Computed values

amorphous Ga-Zn oxide (Ga:Zn = 1:5), Zn atom (bonded to 4 O; 3.39 Å from the defect) at an O vacancy (charge +2; the missing O was bonded to 2 Ga and 1 Zn; nearest metals Ga at 2.1 Å, Zn at 2.6 Å, Zn at 3.0 Å, Ga at 3.3 Å and Zn at 3.4 Å) | r²SCAN (remark: not checked against measurements; a learned potential made the glass; without the cell's charged background, about 0.2 eV higher per unit of positive charge; with the core hole its sign may differ) | initial-state Zn 1s binding energy relative to the average for zinc in the defect-free film: -0.26 eV | initial-state Zn 1s core-level shift (CLS) from the same atom's binding energy in the pristine structure: 0.18 eV
amorphous ternary oxide containing gallium and zinc in a mole ratio of 1 to 2, Zn atom (with a share of the trapped electrons; neighbours O at 1.94, 2.04 and 2.19 Å; nearest metal Ga at 2.47 Å; 3.65 Å from the defect) at interstitial H (charge -1; as a hydroxyl; nearest metals Zn at 2.5 Å, Ga at 2.5 Å, Zn at 2.6 Å, Zn at 2.7 Å and Zn at 3.0 Å) | r²SCAN (remark: not checked against measurements; a learned potential made the glass; metals trap two of the electrons, and in HSE06 such forms are almost never as stable as charge +1; includes a lasting rearrangement of the glass; without the cell's charged background, about 0.2 eV higher per unit of positive charge; with the core hole its sign may differ) | initial-state Zn 1s binding energy relative to the average for zinc in the defect-free film: 0.40 eV | initial-state Zn 1s core-level shift (CLS) from the same atom's binding energy in the pristine structure: 0.11 eV
amorphous In-Ga-Zn-O (In:Ga:Zn = 1:3:6), Zn atom (bonded to 3 O; 3.12 Å from the defect) at interstitial H (charge +1; as a hydroxyl; nearest metals Ga at 2.5 Å, Zn at 2.6 Å, In at 3.0 Å, Zn at 3.0 Å and Zn at 3.1 Å) | r²SCAN (remark: not checked against measurements; a learned potential made the glass; without the cell's charged background, about 0.2 eV higher per unit of positive charge; with the core hole its sign may differ) | initial-state Zn 1s binding energy relative to the average for zinc in the defect-free film: 0.75 eV | initial-state Zn 1s core-level shift (CLS) from the same atom's binding energy in the pristine structure: 0.08 eV
amorphous ternary oxide containing indium and zinc in a mole ratio of 2 to 1, Zn atom (bonded to 4 O; 2.60 Å from the defect) at interstitial H (charge +1; as a hydroxyl; nearest metals Zn at 2.4 Å, Zn at 2.6 Å, In at 2.7 Å, In at 2.9 Å and In at 2.9 Å) | r²SCAN (remark: not checked against measurements; a learned potential made the glass; without the cell's charged background, about 0.2 eV higher per unit of positive charge; with the core hole its sign may differ) | initial-state Zn 1s binding energy relative to the average for zinc in the defect-free film: 0.42 eV | initial-state Zn 1s core-level shift (CLS) from the same atom's binding energy in the pristine structure: 0.17 eV
amorphous In-Zn oxide (In:Zn = 1:3), Zn atom (with a share of the trapped electrons; neighbours O at 1.88, 1.97 and 2.13 Å; nearest metal In at 2.50 Å; 1.91 Å from the defect) at an O vacancy with one H 3.4 Å away (charge -1; as H on metal; the missing O was bonded to 4 Zn; the metals nearest to the vacant site are In at 1.8 Å, Zn at 1.9 Å, Zn at 1.9 Å, Zn at 2.7 Å and Zn at 3.1 Å) | r²SCAN (remark: not checked against measurements; a learned potential made the glass; it may ionize in a larger cell; metals trap two of the electrons, and in HSE06 such forms are almost never as stable as charge +1; without the cell's charged background, about 0.2 eV higher per unit of positive charge; with the core hole its sign may differ) | initial-state Zn 1s binding energy relative to the average for zinc in the defect-free film: 0.69 eV | initial-state Zn 1s core-level shift (CLS) from the same atom's binding energy in the pristine structure: 0.39 eV
amorphous In-Ga-Zn oxide (In:Ga:Zn = 1:3:2), Zn atom (bonded to 5 O; to 4 O without the defect; 3.26 Å from the defect) at interstitial H (charge -1; as H on metal; nearest metals In at 1.8 Å, In at 2.3 Å, Ga at 2.4 Å, Ga at 2.7 Å and Ga at 3.1 Å) | r²SCAN (remark: not checked against measurements; a learned potential made the glass; usually not the lowest form at this charge; includes a lasting rearrangement of the glass; without the cell's charged background, about 0.2 eV higher per unit of positive charge; with the core hole its sign may differ) | initial-state Zn 1s binding energy relative to the average for zinc in the defect-free film: 0.14 eV | initial-state Zn 1s core-level shift (CLS) from the same atom's binding energy in the pristine structure: -0.17 eV
amorphous In-Zn oxide (In:Zn = 1:2), Zn atom (bonded to 4 O; 3.81 Å from the defect) at interstitial H (charge -1; as a hydroxyl; nearest metals In at 2.5 Å, In at 2.6 Å, In at 2.8 Å, In at 2.9 Å and In at 3.3 Å) | r²SCAN (remark: not checked against measurements; a learned potential made the glass; metals trap two of the electrons, and in HSE06 such forms are almost never as stable as charge +1; includes a lasting rearrangement of the glass; without the cell's charged background, about 0.2 eV higher per unit of positive charge; with the core hole its sign may differ) | initial-state Zn 1s binding energy relative to the average for zinc in the defect-free film: 0.16 eV | initial-state Zn 1s core-level shift (CLS) from the same atom's binding energy in the pristine structure: 0.17 eV
amorphous ternary oxide containing gallium and zinc in a mole ratio of 1 to 1, Zn atom (bonded to 4 O; 3.42 Å from the defect) at an O vacancy (charge 0; the missing O was bonded to 2 Ga and 2 Zn; nearest metals Ga at 1.2 Å, Ga at 1.6 Å, Zn at 2.4 Å, Zn at 2.4 Å and Zn at 3.4 Å) | r²SCAN (remark: not checked against measurements; a learned potential made the glass; with the core hole its sign may differ) | initial-state Zn 1s binding energy relative to the average for zinc in the defect-free film: -0.42 eV | initial-state Zn 1s core-level shift (CLS) from the same atom's binding energy in the pristine structure: -0.09 eV